Simulation summary

rev-vdW-DF2 on r2SCAN+rVV10 geometries predicts that the reaction Si-H + HCl → Si-Cl + H2 of one molecule with one Si-H bond in hydrogenated amorphous silicon carbide (SiC:H) with 42% H (modelled as Si40C44H60) (at one 1.49 Å bond picked for a low transition state and for a low product, with the attacked Si bonded to 1 H and 3 C, and the leaving H to 1 Si) (remark: not checked against measurements; the glass is a bond-switching model) has an energy of the molecular precursor state relative to the gas-phase molecule plus the empty glass of 0.11 eV.
PBE0-D3(BJ) on r2SCAN+rVV10 geometries predicts that the reaction Si-O + NH3 → Si-NH2 + H-O of one molecule with one Si-O bond in MgSiO3 glass (attack at the Si of one SiO4 unit, 1.63 Å bond taken as typical, leaving O shared by 2 Si with a bridging angle of 125°) (remark: not checked against measurements; a learned potential made the glass; other bonds change too; the search is unsure in glasses with a metal) has an energy of the molecular precursor state relative to the gas-phase molecule plus the empty glass of -1.13 eV.
r2SCAN on r2SCAN+rVV10 geometries predicts that the reaction Si-CH3 + H2 → Si-H + CH4 of one molecule with one Si-CH3 bond in hydrogenated amorphous silicon carbonitride (SiCN:H) with 39% H (modelled as Si36N22C28H54) (at one 1.85 Å bond picked for a low product, with the attacked Si bonded to 2 N and 2 C, and the leaving C to 3 H and 1 Si at angles of 108°, 110° and 114° to the bond) (remark: not checked against measurements; the glass is a bond-switching model) has an energy of the molecular precursor state relative to the gas-phase molecule plus the empty glass of 0.04 eV.
rev-vdW-DF2 on r2SCAN+rVV10 geometries predicts that the reaction Si-N + H2S → Si-SH + H-N of one molecule with one Si-N bond in amorphous Si3N4 (at one 1.82 Å bond picked for a low transition state, with the attacked Si bonded to 4 N, and the leaving N to 3 Si at angles of 90° and 134° to the bond) (remark: not checked against measurements; a learned potential made the glass; other bonds change too; the molecule is no longer intact at the start) has an energy of the molecular precursor state relative to the gas-phase molecule plus the empty glass of 2.89 eV.
r2SCAN+rVV10 predicts that the reaction B-N + H2O → B-OH + H-N of one molecule with one B-N bond in H-containing amorphous SiBCN (8 at.% H, simulated as Si28B24N54C8H10) (representative scissile bond of 1.43 Å, attacked B center 3-fold coordinated by N, departing N 3-fold by B, angled 111° and 123° from that bond) (remark: not checked against measurements; the glass is a bond-switching model; this glass's gap and easiest reactions may be those of defects) has an energy of the molecular precursor state relative to the gas-phase molecule plus the empty glass of -0.73 eV.
PBE0-D3(BJ) on r2SCAN+rVV10 geometries predicts that the reaction Si-N + H2O → Si-OH + H-N of one molecule with one Si-N bond in amorphous Hf2Si2O5N2 (at one 1.69 Å bond picked as typical, with the attacked Si bonded to 2 O and 2 N, and the leaving N to 3 Si at angles of 120° and 151° to the bond) (remark: not checked against measurements; a learned potential made the glass; other bonds change too; the search is unsure in glasses with a metal) has an energy of the molecular precursor state relative to the gas-phase molecule plus the empty glass of -1.44 eV.
rev-vdW-DF2 on r2SCAN+rVV10 geometries gives the reaction Si-CH3 + NH3 → Si-NH2 + CH4 of one molecule with one Si-CH3 bond in OSG (SiCOH) with two methyl groups per three Si atoms (modeled as Si27C18O45H54) (scission of one 1.83 Å bond chosen for its low-energy product, with 3 O and 1 C around the attacked silicon and 3 H and 1 Si around the leaving carbon, whose other bonds lie 110°, 111° and 113° from it) (remark: not checked against measurements; the glass is a bond-switching model) an energy of the molecular precursor state relative to the gas-phase molecule plus the empty glass of -0.20 eV.
rev-vdW-DF2 on r2SCAN+rVV10 geometries predicts that the reaction Si-O + H2 → Si-H + H-O of one molecule with one Si-O bond in organosilicate glass (SiCOH) with one methyl group to three Si (modelled as Si30C10O55H30) (at one 1.63 Å bond picked for a low transition state, with the attacked Si bonded to 4 O, and the leaving O to 2 Si at an angle of 126° to the bond) (remark: not checked against measurements; the glass is a bond-switching model) has an energy of the molecular precursor state relative to the gas-phase molecule plus the empty glass of -0.12 eV.
r2SCAN+rVV10 gives the reaction Zr-O + H2O → Zr-OH + H-O of one molecule with one Zr-O bond in Zr2Al2O7 glass (for cleavage of one 2.18 Å bond selected for a low transition-state energy, where the attacked Zr has 6 O neighbors and the departing O has 3 Zr neighbors, with angles of 104° and 133° to the bond at that O) (remark: not checked against measurements; a learned potential made the glass; other bonds change too; the search is unsure in glasses with a metal) an energy of the molecular precursor state relative to the gas-phase molecule plus the empty glass of -0.09 eV.
r2SCAN on r2SCAN+rVV10 geometries gives the reaction Si-O + HCl → Si-Cl + H-O of one molecule with one Si-O bond in organosilicate glass (SiCOH) with one methyl group to each Si (modelled as Si22C22O33H66) (at one 1.64 Å bond picked for a low transition state, with the attacked Si bonded to O at 1.62, O at 1.64, O at 1.65 and C at 1.84 Å, and the leaving O to 2 Si at an angle of 127° to the bond) (remark: not checked against measurements; the glass is a bond-switching model) an energy of the molecular precursor state relative to the gas-phase molecule plus the empty glass of -0.28 eV.
r2SCAN on r2SCAN+rVV10 geometries gives the reaction Si-N + H2 → Si-H + H-N of one molecule with one Si-N bond in H-containing amorphous SiOCN (11 at.% H, simulated as Si40O40N18C10H14) (at one 1.74 Å bond picked for a low transition state, with the attacked Si bonded to 1 O, 1 N and 2 C, and the leaving N to 1 H and 2 Si at angles of 113° and 121° to the bond) (remark: not checked against measurements; the glass is a bond-switching model) an energy of the molecular precursor state relative to the gas-phase molecule plus the empty glass of -0.04 eV.
PBE0-D3(BJ) on r2SCAN+rVV10 geometries gives the reaction Si-O + HF → Si-F + H-O of one molecule with one Si-O bond in borophosphosilicate glass with a 3:2:14 molar ratio of boron to phosphorus to silicon (model composition Si28B6P4O75) (attack at the Si of one SiO4 unit, 1.61 Å bond taken as typical, leaving O shared by 2 Si with a bridging angle of 150°) (remark: not checked against measurements; the glass is a bond-switching model) an energy of the molecular precursor state relative to the gas-phase molecule plus the empty glass of -0.36 eV.
r2SCAN+rVV10 gives the reaction Si-H + H2 → Si-H + H2 of one molecule with one Si-H bond in hydrogenated amorphous silicon nitride (a-SiN:H, 20 at.% H, Si44N62H26 supercell) (attack at Si bearing 1 H and 3 N, leaving H attached to 1 Si, one 1.48 Å bond chosen as representative) (remark: not checked against measurements; the glass is a bond-switching model) an energy of the molecular precursor state relative to the gas-phase molecule plus the empty glass of -0.05 eV.
r2SCAN+rVV10 predicts that the reaction Si-O + H2O → Si-OH + H-O of one molecule with one Si-O bond in Y2Si2O7 glass (one bond selected for low product energy, r = 1.7 Å, CN(attacked Si) = 4 O, CN(leaving O) = 2 Si + 1 Y, angles to the bond at the leaving atom 128° and 139°) (remark: not checked against measurements; a learned potential made the glass; other bonds change too; the search is unsure in glasses with a metal) has an energy of the molecular precursor state relative to the gas-phase molecule plus the empty glass of -0.32 eV.
PBE0-D3(BJ) on r2SCAN+rVV10 geometries predicts that the reaction Ge-O + H2O → Ge-OH + H-O of one molecule with one Ge-O bond in GeO2 glass (attack at the Ge of one GeO4 unit, 1.75 Å bond taken as typical, leaving O shared by 2 Ge with a bridging angle of 132°) (remark: not checked against measurements; a learned potential made the glass; other bonds change too) has an energy of the molecular precursor state relative to the gas-phase molecule plus the empty glass of -0.54 eV.
rev-vdW-DF2 on r2SCAN+rVV10 geometries gives the reaction Zr-O + H2 → Zr-H + H-O of one molecule with one Zr-O bond in amorphous ZrO2 (at one 2.01 Å bond picked for a low transition state, with the attacked Zr bonded to 7 O, and the leaving O to 2 Zr at an angle of 150° to the bond) (remark: not checked against measurements; a learned potential made the glass; the search is unsure in glasses with a metal) an energy of the molecular precursor state relative to the gas-phase molecule plus the empty glass of 0.32 eV.
r2SCAN on r2SCAN+rVV10 geometries gives the reaction Si-O + H2O → Si-OH + H-O of one molecule with one Si-O bond in a-SiOC (9 at.% C, H-free, Si42C10O64 supercell) (for one representative 1.63 Å Si–O bond, attacked Si coordinated by 3 O and 1 C, leaving O by 2 Si, Si–O–Si angle 139°) (remark: not checked against measurements; the glass is a bond-switching model; other bonds change too) an energy of the molecular precursor state relative to the gas-phase molecule plus the empty glass of 0.68 eV.
r2SCAN on r2SCAN+rVV10 geometries gives the reaction Si-O + H2S → Si-SH + H-O of one molecule with one Si-O bond in SiO2 glass (attack at the Si of one SiO4 unit, 1.61 Å bond taken as typical, leaving O shared by 2 Si with a bridging angle of 158°) (remark: not checked against measurements; a learned potential made the glass) an energy of the molecular precursor state relative to the gas-phase molecule plus the empty glass of -0.07 eV.
r2SCAN on r2SCAN+rVV10 geometries gives the reaction Si-O + H2O → Si-OH + H-O of one molecule with one Si-O bond in Si30B8O72 model of borosilicate glass with four B for every 15 Si (attack at the Si of one SiO4 unit, 1.62 Å bond taken as typical, leaving O shared by 2 Si with a bridging angle of 136°) (remark: not checked against measurements; the glass is a bond-switching model) an energy of the molecular precursor state relative to the gas-phase molecule plus the empty glass of 0.11 eV.
r2SCAN+rVV10 gives the reaction Si-OH + H2 → Si-H + H2O of one molecule with one Si-OH bond in amorphous Si36O75H6 cell representing SiO2 with one OH per six silicon atoms (attack at Si with 4 O nearest neighbors, breaking a typical 1.62 Å bond to O, which has 1 H and 1 Si as neighbors and a bond angle of 124°) (remark: not checked against measurements; the glass is a bond-switching model) an energy of the molecular precursor state relative to the gas-phase molecule plus the empty glass of 0.05 eV.
r2SCAN on r2SCAN+rVV10 geometries gives the reaction P=O + HF → P(F)-OH of one molecule with one P=O bond in P-doped amorphous SiO2 (PSG) with eight Si atoms for every P atom (simulation cell Si32P4O74) (one reaction site chosen for a low transition state: 1.45 Å double bond, attacked P 4-fold coordinated by O, doubly bonded O coordinated to 1 P) (remark: not checked against measurements; the glass is a bond-switching model) an energy of the molecular precursor state relative to the gas-phase molecule plus the empty glass of -0.50 eV.
PBE0-D3(BJ) on r2SCAN+rVV10 geometries gives the reaction La-O + NH3 → La-NH2 + H-O of one molecule with one La-O bond in LaAlO3 glass (one typical site with d(La–O) = 2.33 Å, CN(attacked La) = 7 O, CN(leaving O) = 1 Al + 2 La, angles at O = 98° and 131° to this bond) (remark: not checked against measurements; a learned potential made the glass; other bonds change too; the search is unsure in glasses with a metal) an energy of the molecular precursor state relative to the gas-phase molecule plus the empty glass of 1.42 eV.
rev-vdW-DF2 on r2SCAN+rVV10 geometries gives the reaction Si-O + HCl → Si-Cl + H-O of one molecule with one Si-O bond in Si2N2O glass (for one representative 1.64 Å Si–O bond, attacked Si coordinated by 1 O and 3 N, leaving O by 2 Si, Si–O–Si angle 126°) (remark: not checked against measurements; a learned potential made the glass) an energy of the molecular precursor state relative to the gas-phase molecule plus the empty glass of 0.01 eV.
rev-vdW-DF2 on r2SCAN+rVV10 geometries predicts that the reaction Si-N + NH3 → Si-NH2 + H-N of one molecule with one Si-N bond in silicon-rich amorphous SiN:H containing 13 at.% hydrogen (modeled as Si52N56H16) (at one 1.75 Å bond picked for a low transition state, with the attacked Si bonded to 3 N and 1 Si, and the leaving N to 1 H and 2 Si at angles of 109° and 123° to the bond) (remark: not checked against measurements; the glass is a bond-switching model) has an energy of the molecular precursor state relative to the gas-phase molecule plus the empty glass of -0.87 eV.